With MS2, we obtain for CsHf2P2 (#139) a density of states within about 0.2 eV of the Fermi level of 0.465 states/eV per atom. Calculations on ReS2Se2Sn (#156) (+0.5% biaxial strain parallel to (0001)) with r2SCAN meta-GGA yield a density of states within about 0.2 eV of the Fermi level of 0.365 states/eV per atom. With revPBE, we obtain for CoNiPt2 (#47) a density of states within about 0.2 eV of the Fermi level of 1.113 states/eV per atom, a mean Fermi velocity of 3.256 10⁵ m/s, a spin polarisation near the Fermi level of -56.21 % and a largest spin moment on one atom of 1.931 μB. Calculations on AgAuPb3 (#5) (ε_[001] = -1.5%, uniaxial) with DFT (PBEsol) yield a density of states within about 0.2 eV of the Fermi level of 0.426 states/eV per atom, an energy relative to the unstrained cell of 0.227 meV/atom and a uniaxial stress, positive in tension of -0.193 GPa. With DFT (PBEsol), we obtain for NbO6Sn2Ti (#107) (+3% biaxial (001) strain at constant perpendicular cell length) a density of states within about 0.2 eV of the Fermi level of 0.253 states/eV per atom, an energy relative to the unstrained cell of 20.19 meV/atom and a mean in-plane stress, positive in tension of 8.216 GPa. Calculations on a 2D sheet of Cl4NOSc4 with DFT (PBEsol) yield a density of states within about 0.2 eV of the Fermi level of 0.260 states/eV per atom. With DFT-LDA, we obtain for FeNbTe4 (#10) (3 GPa) a density of states within about 0.2 eV of the Fermi level of 0.666 states/eV per atom, a spin polarisation near the Fermi level of -15.75 % and a largest spin moment on one atom of 0.899 μB. With r2SCAN meta-GGA, we obtain for AlLa2MnS6 (#123) (remark: doubtful) a density of states within about 0.2 eV of the Fermi level of 0.077 states/eV per atom, a spin polarisation near the Fermi level of 71.32 % and a largest spin moment on one atom of 3.582 μB. Calculations on La2PtGeO6 (R-3) (on the lattice of La2PtSiO6) with r2SCAN+rVV10 yield a density of states within about 0.2 eV of the Fermi level of 0.423 states/eV per atom. Calculations on BaSrO2 (R-3m) (on the lattice of BaHgO2) with AM05 yield a density of states within about 0.2 eV of the Fermi level of 0.855 states/eV per atom and a mean Fermi velocity of 1.573 10⁵ m/s. Calculations on Cd2CoMgO4 (#160) with MS2 (remark: not the ground state; doubtful) yield a density of states within about 0.2 eV of the Fermi level of 0.046 states/eV per atom and a spin polarisation near the Fermi level of 55.07 %. Calculations on L12 HfRh3 (-3.6% biaxial strain parallel to (001)) with rev-vdW-DF2 yield a density of states within about 0.2 eV of the Fermi level of 0.868 states/eV per atom, a mean Fermi velocity of 4.470 10⁵ m/s, an energy relative to the unstrained cell of 45.69 meV/atom and a mean in-plane stress, positive in tension of -14.15 GPa. With DFT-LDA, we obtain for S4TaW (#187) a density of states within about 0.2 eV of the Fermi level of 0.396 states/eV per atom. Calculations on C2Ge2Si3Sn (#6) (+3% [001]/[010] shear strain) with GFN1-xTB (tight binding) yield a density of states within about 0.2 eV of the Fermi level of 0.258 states/eV per atom, an energy relative to the unstrained cell of 7.184 meV/atom and a shear stress of 1.300 GPa. Calculations on rock-salt zirconium monocarbide (#225) with AM05 yield a density of states within about 0.2 eV of the Fermi level of 0.157 states/eV per atom and a mean Fermi velocity of 5.604 10⁵ m/s. With r2SCAN+SOC, we obtain for Cu2O3Sr (#65) (4.5 GPa) a density of states within about 0.2 eV of the Fermi level of 0.301 states/eV per atom.